Calculated properties

crystal, case, functional, remark, wave number (harmonic) [1/cm]
α-cristobalite SiO2(101) with 4.9 single silanols per nm², "loss peak (mostly the antisymmetric C-H stretch of CH3 bonded to Si) in the infrared difference spectrum (after less before, reacting groups only, field normal to the surface, 20 cm-1 line width) of the step O-SiMe3* + SiH(NMe2)3 → O-SiH(NMe2)2* + SiMe3(NMe2) (earlier: SiMe3(NMe2) binds at O-H and loses NMe2 as HNMe2), 1.6 nm² cell", r2SCAN+rVV10, such values missed their lab check in r2SCAN+rVV10; the product may have lower forms, 3099